First-principles data

At the rev-vdW-DF2 level, hexagonal Mo1 Se8 W3 in P-6m2 (+2% [11-20] uniaxial strain) shows a cell volume per atom of 21 A^3/atom.
At the DFT (PBE) level, TiMoNb3Ru5 in Pm (+3% uniaxial strain along [100], other dimensions held) shows an average nearest-neighbour interatomic distance of 2.656 angstrom, a minimum first-shell distance around Mo of 2.572 angstrom and a distance from molybdenum to the furthest atom in its first coordination sphere of 2.705 angstrom.